InGaZnO4 quenched into the amorphous state at 3 K ps⁻¹, O atom (bonded to 2 In and 1 Ga at 1.82 to 2.20 Å), defect-free, quenched sample 7 / r²SCAN with semicore states (remark: such values missed their lab check; a learned potential made the glass) / C_Q (e²qQ/h) of ¹⁷O 5.37 MHz